We ran ωB97X-D3(BJ) on the first-order saddle point along the gas-phase abstraction path from B(CH₃)₃ + NH₂ to B(CH₂)(CH₃)₂ + NH₃ (via the spin-doublet route) and found that its abs(ν_imag) is 1608 cm⁻¹, its q_Hirshfeld (first reactant fragment) is 0.03 e and its net spin population on the first reactant fragment is 0.42.

We ran ωB97X-D3(BJ) on the transition state of the gas-phase protolysis MoCp2Cl2 + HCOOH → Mo(HCOO)CpCl2 + CpH (on the singlet surface) and found that its abs(ν_imag) is 1187 cm⁻¹ and its q_Hirshfeld (first reactant fragment) is 0.10 e.

We ran ωB97X-D3(BJ) on the activated complex in the gas-phase protolytic reaction between SiCl₃I and HI that yields SiCl₂I₂ and HCl (on the singlet surface) and found that its abs(ν_imag) is 405 cm⁻¹ and its q_Hirshfeld (first reactant fragment) is 0.03 e.

We ran ωB97X-D3(BJ) on the transition state of the gas-phase abstraction Zr(N(CH3)2)4 + CH3 → Zr(CH3NCH2)(N(CH3)2)3 + CH4 (via the spin-doublet route) and found that its abs(ν_imag) is 1467 cm⁻¹, its q_Hirshfeld (first reactant fragment) is 0.06 e and its net spin population on the first reactant fragment is 0.45.

We ran ωB97X-D3(BJ) on the transition state of the gas-phase abstraction MoH2(EtCp)2 + OH → MoH2(cyclo[C(CHCH3)CHCHCHCH])(EtCp) + H2O (via the spin-doublet route) and found that its abs(ν_imag) is 1487 cm⁻¹, its Mo–O bond length (additional bond between the reactants) is 2.59 Å, its Mayer bond order of the additional Mo–O bond between the two reactants is 0.36, its q_Hirshfeld (first reactant fragment) is 0.23 e and its net spin population on the first reactant fragment is 0.86.

When the transition state of the gas-phase oxidative addition Ir(Me-amd)(CO)2 + CH3OH → IrH(Me-amd)(CH3O)(CO)2 (singlet path; Me-amd: N,N'-dimethylacetamidinate) is calculated with ωB97X-D3(BJ), the abs(ν_imag) is 1353 cm⁻¹ and the q_Hirshfeld (first reactant fragment) is 0.11 e.

When the transition state of the gas-phase protolysis SiH3N(CH3)2 + (CH3)2NNH2 → SiH2(N(CH3)2)(NHN(CH3)2) + H2 (on the singlet surface) is calculated with ωB97X-D3(BJ), the abs(ν_imag) is 1404 cm⁻¹, the Si–H bond length (additional bond between the reactants) is 1.92 Å, the Mayer bond order of the additional Si–H bond between the two reactants is 0.17 and the q_Hirshfeld (first reactant fragment) is -0.15 e.

When the transition state of the gas-phase protolysis NbCp(CO)4 + N2H4 → Nb(NH2NH)(CO)4 + CpH (on the singlet surface) is calculated with ωB97X-D3(BJ), the abs(ν_imag) is 1049 cm⁻¹ and the q_Hirshfeld (first reactant fragment) is -0.10 e.

When the transition state of the gas-phase abstraction Ir(Me-amd)(CO)2 + O → Ir(CH3NC(CH3)NCH2)(CO)2 + OH (triplet path; Me-amd: N,N'-dimethylacetamidinate) is calculated with ωB97X-D3(BJ), the abs(ν_imag) is 1910 cm⁻¹, the Ir–O bond length (additional bond between the reactants) is 2.12 Å, the Mayer bond order of the additional Ir–O bond between the two reactants is 0.71, the q_Hirshfeld (first reactant fragment) is 0.34 e and the net spin population on the first reactant fragment is 1.21.

When the initial TS of Ta–N bond breaking in TaO(OH)₂–NHTaO(OH)₂ (cluster model of oxidised TaN_x surface) by H₃PO₄ in aqueous solution (3 further explicit waters, etchant at 1 mol/L, a path on which the metal first binds the new group; at this point: Ta-O forms) is calculated with B3LYP-D4/C-PCM, the magnitude of the unstable-mode frequency is 65 cm⁻¹.

We ran ωB97X-D3(BJ) on the activated complex in the gas-phase protolytic reaction between BCl₂OCH₃ and CH₃OH that yields BCl(OCH₃)₂ and HCl (on the singlet surface) and found that its abs(ν_imag) is 618 cm⁻¹ and its q_Hirshfeld (first reactant fragment) is -0.25 e.

When the transition state of the gas-phase protolysis TaH3Cp2 + HCOOH → TaH2(HCOO)Cp2 + H2 (on the singlet surface) is calculated with ωB97X-D3(BJ), the abs(ν_imag) is 598 cm⁻¹, the Ta–H bond length (additional bond between the reactants) is 2.25 Å, the Mayer bond order of the additional Ta–H bond between the two reactants is 0.20 and the q_Hirshfeld (first reactant fragment) is 0.31 e.